Computed values

Formula	System	Method	Remark	Result
bcc W(110) metal-to-metal contact with an interfacial layer of melt-quenched WO2, ca. 7 Å thick	lowest-energy of 3 small samples, layers listed bottom to top, close-packed rows parallel	r2SCAN + Landauer transport	this method missed its lab check on sharp joins of pure metals; a learned potential made the glass; the film has reacted with the leads	specific resistance 11.6 fΩ m²; mean electron reflection probability 90.3 %; ballistic Landauer conductance per unit area 0.07806 ×10¹⁵ S/m²
excess fluorine atom in a-TaN	one simulation cell, energetically preferred site, three Ta atoms at 2.11, 2.12 and 2.49 Å, ZPE neglected	PBEsol on rescaled r2SCAN geometries	not checked against measurements; a learned potential made the glass	ΔE_sol per atom from F2(g) at the lowest-energy site -3.57 eV